First-principles data

In2AlAsSb2 [#156], +1% isotropic strain within the (0001) plane by LC-ωPBE → mean atomic volume 29.6 Å³ per atom